Calculated properties

## Zr4Rh5Ir (space group C2/m)
r²SCAN results
shear modulus: 66.1 GPa
Young's modulus: 178 GPa
Poisson ratio: 0.35
density: 10.6 g/cm³
hydrostatic bulk modulus: 198 GPa
universal anisotropy index: 0.23

## IrAl5 (space group I4/mcm)
r²SCAN results
shear modulus: 56.8 GPa
Young's modulus: 147 GPa
Poisson ratio: 0.29
density: 5.45 g/cm³
hydrostatic bulk modulus: 116 GPa
universal anisotropy index: 0.95

## Gd3WO6(BO3) (space group P63)
r²SCAN results
shear modulus: 62.5 GPa
Young's modulus: 162 GPa
Poisson ratio: 0.30
density: 7.84 g/cm³
hydrostatic bulk modulus: 134 GPa
universal anisotropy index: 0.04

## CdHgTe<sub>2</sub> (space group Pmn2<sub>1</sub>)
r2SCAN+rVV10 results
shear modulus: 12.9 GPa
Young's modulus: 35.1 GPa
Poisson ratio: 0.36
density: 6.80 g/cm³
hydrostatic bulk modulus: 42.6 GPa
universal anisotropy index: 0.35

## ZnMg<sub>2</sub>Ca<sub>2</sub> (space group Cmc2<sub>1</sub>)
r²SCAN results
shear modulus: 14.0 GPa
Young's modulus: 36.3 GPa
Poisson ratio: 0.30
density: 2.40 g/cm³
hydrostatic bulk modulus: 28.9 GPa
universal anisotropy index: 2.7

## orthorhombic ErNiGa2 (space group Cmcm)
r²SCAN results
shear modulus: 59.8 GPa
Young's modulus: 151 GPa
Poisson ratio: 0.26
density: 9.13 g/cm³
hydrostatic bulk modulus: 105 GPa
universal anisotropy index: 0.72

## TiMo2Ga (space group Ama2)
r²SCAN results
shear modulus: 82.1 GPa
Young's modulus: 216 GPa
Poisson ratio: 0.32
density: 8.42 g/cm³
hydrostatic bulk modulus: 197 GPa
universal anisotropy index: 0.35

## V<sub>3</sub>ZrO<sub>9</sub> (space group Cc)
r2SCAN+U results
shear modulus: 24.1 GPa
Young's modulus: 58.8 GPa
Poisson ratio: 0.22
density: 2.92 g/cm³
hydrostatic bulk modulus: 33.7 GPa
universal anisotropy index: 0.77

## C<sub>24</sub>H<sub>26</sub>Co (space group P-1)
r2SCAN+rVV10 results
shear modulus: 4.9 GPa
Young's modulus: 12.7 GPa
Poisson ratio: 0.29
density: 1.35 g/cm³
hydrostatic bulk modulus: 9.4 GPa
universal anisotropy index: 1.9

## Bi<sub>4</sub>Pt<sub>3</sub>La<sub>3</sub> (space group I-43d)
r2SCAN+rVV10 results
shear modulus: 26.0 GPa
Young's modulus: 70.8 GPa
Poisson ratio: 0.36
density: 11.6 g/cm³
hydrostatic bulk modulus: 84.0 GPa
universal anisotropy index: 0.02

## Sr5Au2Zn (space group I4/mcm)
r²SCAN results
shear modulus: 12.7 GPa
Young's modulus: 32.9 GPa
Poisson ratio: 0.30
density: 5.40 g/cm³
hydrostatic bulk modulus: 27.0 GPa
universal anisotropy index: 0.14

## Bi<sub>2</sub>SnPd<sub>8</sub> (space group C2/m)
r²SCAN results
shear modulus: 27.1 GPa
Young's modulus: 76.1 GPa
Poisson ratio: 0.40
density: 12 g/cm³
hydrostatic bulk modulus: 127 GPa
universal anisotropy index: 1.2

## ScCoPdIn (space group F-43m)
r²SCAN results
shear modulus: 61.2 GPa
Young's modulus: 157 GPa
Poisson ratio: 0.29
density: 8.16 g/cm³
hydrostatic bulk modulus: 122 GPa
universal anisotropy index: 0.69

## PtPdSr (space group Imma)
r²SCAN results
shear modulus: 43.7 GPa
Young's modulus: 116 GPa
Poisson ratio: 0.33
density: 10.7 g/cm³
hydrostatic bulk modulus: 110 GPa
universal anisotropy index: 0.22

## RhMgCa (space group Pnma)
r²SCAN results
shear modulus: 30.2 GPa
Young's modulus: 78.1 GPa
Poisson ratio: 0.29
density: 4.41 g/cm³
hydrostatic bulk modulus: 62.5 GPa
universal anisotropy index: 0.44

## Y(OH)Se (space group P21/m)
r²SCAN results
shear modulus: 29.5 GPa
Young's modulus: 77.1 GPa
Poisson ratio: 0.31
density: 4.58 g/cm³
hydrostatic bulk modulus: 65.4 GPa
universal anisotropy index: 1.4